Simulation summary

crystal  space group  case  theory  remark  result
Ba3Sb2P  P-62m  electrons as charge carriers  r²SCAN + spin-orbit coupling  The undoped crystal's own electrons and holes change the coefficient by 10 μV/K or more up to 10¹⁸ per cm³ at 600 K and up to 10¹⁹ at 900 K, and the second set's often at heavier doping and lower temperature too. Those values hang on the gap, and on giving electrons and holes the same relaxation time. r2SCAN usually makes a gap too narrow. HSE06 gives these bands a gap of 0.62 eV  900 K Seebeck coefficient when doped to 1e+18 carriers per cubic centimeter -288 μV/K; 900 K Seebeck coefficient when doped to 1e+19 carriers per cubic centimeter -332 μV/K; 900 K Seebeck coefficient when doped to 1e+20 carriers per cubic centimeter -240 μV/K; 900 K Seebeck coefficient when doped to 1e+21 carriers per cubic centimeter -72 μV/K
chalcopyrite SnCdSb2  -  -  r²SCAN+rVV10  -  Cd root mean square displacement (1D RMSD) at 298 K 0.152 angstrom; Sn root mean square displacement (1D RMSD) at 298 K 0.122 angstrom; Sb root mean square displacement (1D RMSD) at 298 K 0.125 angstrom
MoW3Se8  P-6m2  -  r²SCAN+rVV10 and r²SCAN  -  centre of the most intense infrared absorption band 287 1/cm; integrated intensity of the strongest infrared absorption band 85.7 km/mol; total infrared intensity 186 km/mol; maximum polar-mode LO frequency ω_LO 355 1/cm
Be2CdSe3  Fdd2  -  r²SCAN  -  highest lattice vibrational frequency 536 1/cm; maximum ω_LO(Γ) 536 1/cm; arithmetic mean of the phonon frequencies 243 1/cm; first-moment Debye temperature 467 K; largest gap in the phonon spectrum 139 1/cm; zero-point energy 45.2 meV atom⁻¹
Na2GeO3 (sodium germanate)  Cmc21  -  r²SCAN  -  longitudinal e_max 0.92 C/m2; maximum longitudinal piezoelectric strain coefficient 14.3 pC/N; largest shear component of the piezoelectric strain tensor 16.4 pC/N; magnitude of the hydrostatic piezoelectric coefficient d_h 5.1 pC/N; largest longitudinal open-circuit electric field per unit uniaxial stress 177 mV m/N; maximum k_t² 12.9 %
InLaTeO6  P-31c  electrons as charge carriers  HSE06 + spin-orbit coupling  -  300 K Seebeck coefficient when doped to 1e+18 carriers per cubic centimeter -393 μV/K; 300 K Seebeck coefficient when doped to 1e+19 carriers per cubic centimeter -203 μV/K; 300 K Seebeck coefficient when doped to 1e+20 carriers per cubic centimeter -65 μV/K
Zr3O3N2  Cmcm  at 300 K  r²SCAN  -  lattice thermal conductivity along the a axis within a single 100 nm grain 8.6 W/mK; single-grain lattice thermal conductivity κ_l (b axis, 100 nm grain) 6.1 W/mK; c-axis κ_ph within one 100 nm crystallite 9.1 W/mK
Ba3Bi2FeO9  P-3m1  -  r²SCAN+U  without LO-TO splitting  highest phonon wavenumber at q = 0 (without LO–TO splitting) 588 1/cm